{"compound": "Li1 Mo1 O6 V1", "space_group": "P21/m, No. 11", "method": "HSE06 hybrid DFT", "theoretical E_gap [eV]": 4.09}
{"compound": "Ba3 Nb1 O6 Rb1", "space_group": "R-3c, No. 167", "method": "r2SCAN meta-GGA", "volumetric mass density [g/cm3]": 5.80, "formation energy with respect to competing phases [meV per atom]": 21, "E_coh per atom [eV per atom]": 5.58}
{"compound": "Ag1 Ba12 In1 Lu22 O48", "space_group": "P1, No. 1", "method": "HSE06 hybrid DFT", "theoretical E_gap [eV]": 1.57}
{"compound": "InGa3Sb4", "space_group": "Pmn21", "system": "(210) surface", "method": "r2SCAN meta-GGA", "surface energy γ [J m-2]": 0.44}
{"compound": "Si2 Th1 Y1", "space_group": "Pmma, No. 51", "system": "(001) facet", "method": "r2SCAN meta-GGA", "surface energy γ [J m-2]": 1.09}
{"compound": "Ba1 Sb1 Zr1", "space_group": "P4/nmm, No. 129", "method": "r2SCAN meta-GGA", "remark": "the magnetic order is undecided", "maximum on-site magnetic moment [μ_B]": 0.19, "magnetization [T]": 0.00, "absolute DOS spin polarization at EF [%]": 0.00, "lowest energy among non-FM spin configurations, referenced to FM [meV per magnetic atom]": -2.4}
{"compound": "Bi1 Hf2 Lu1 Pt3 Sn2", "space_group": "P-4m2, No. 115", "method": "HSE06 with spin-orbit coupling", "theoretical E_gap [eV]": 0.41}
{"compound": "As5 Lu3 O12", "space_group": "R3, No. 146", "method": "HSE06 hybrid DFT", "formation energy [eV per atom]": -2.18}
{"compound": "Cu1 N3 Ti4 Zn1", "space_group": "P3m1, No. 156", "method": "r2SCAN meta-GGA", "formation energy [eV per atom]": -1.34}
{"compound": "MgIn2Te4", "space_group": "Pmn21", "method": "r²SCAN+rVV10", "modulus of elasticity in shear [GPa]": 14, "E-modulus [GPa]": 36}
{"compound": "Ba2ZnGaAsO3", "space_group": "P21/c", "method": "r2SCAN meta-GGA", "mean atomic volume [Å^3/atom]": 18.4}
{"compound": "spinel ZnIn2S4", "system": "(210) facet, against: water", "method": "band alignment (HSE06, as a correction to r²SCAN+rVV10)", "remark": "edges about 0.9 eV deeper on a face of like energy", "CBM energy above the H⁺/H₂ level at pH 7 (HSE06) [eV]": -0.38, "HSE06 driving force for water oxidation at pH 7 [eV]": 1.59, "lesser of the available HER and OER overpotentials in neutral water at the HSE06 level [eV]": -0.38}